MgGa2Te4 in #166, neutral Mg antisite on the Te site (4-fold site), 28-atom host supercell, chemical potentials taken from the elemental phases / PET-OMat-S+D3(BJ) (machine-learned potential) / formation energy: 1.87 eV
V3C in Pnma, (010) surface, 6.5 Å film / r²SCAN+rVV10 / density of states within about 0.2 eV of the Fermi energy: 0.753 states/eV per atom